First-principles data

At the WC level, Sn3SSeTe (Cm) (remark: doubtful) shows an E_form of -0.4 eV per atom. At the GGA-PBEsol level, tetragonal AuCoTi6 (No. 139) shows a minimum optical phonon frequency ω_min at the Γ point (imaginary modes negative) of 94.81 1/cm. At the PET-OMAD-S (machine-learned potential) level, orthorhombic CrVB2 (No. 38) (+2.25% (001) biaxial strain) shows a volume of 9 A^3/atom. At the HSE06 hybrid DFT level, tetragonal Au4CoRu4 (No. 139) (-2.4% (100) biaxial strain) (remark: doubtful) shows a volume of 15 A^3/atom. At the OFR2 level, Al2PAs (Pmn21) shows an orientationally averaged effective hole mass (harmonic average) of 0.396 m₀. At the CAM-B3LYP level, monoclinic SeOI2 (No. 14) (P = 1 GPa) shows a calculated smallest valence-to-conduction band gap at the same k-point of 4.592 eV. According to r2SCAN meta-GGA, orthorhombic TiTaP (No. 62) has a volumetric mass density of 9.685 g/cm3, an average distance from each atom to its closest neighbor of 2.485 Å, a unit cell dimension a of 6.492 Å, a lattice parameter b of 3.432 Å, a cell parameter along the c axis of 7.996 Å and a Ti-site bond length averaged over the 12 nearest neighbours of 2.779 Å. At the HSE06+D3 level, C6Br6 (P21/c) shows a volume of 23 A^3/atom. According to GGA-PBEsol, filled skutterudite Os4CaSb12 (No. 204) has an E_form of -0.1 eV per atom. At the GGA-PBEsol level, orthorhombic Cd2LaSrSi2 (No. 51) shows a calculated bandgap energy of 0.0 eV. At the DFT-LDA level, Rb2AsSiH (P21/m) shows a calculated bandgap energy of 0.4 eV. At the GLLB-SC level, ZrMoWO8 (Cm) (+1.5% uniaxial strain along [010]) (remark: doubtful) shows a conduction-band effective mass of 1.24 m₀.